Calculated properties

When Zr3Au on BP(110) is calculated with r2SCAN, the interfacial energy σ is 0.35 J m⁻².
When PtSeS/HfSeS bilayer is calculated with r²SCAN+rVV10 with HSE06 band edges (remark: this method failed a lab check: barrier for holes), the VBO (HfSeS − PtSeS) is 0.571 eV.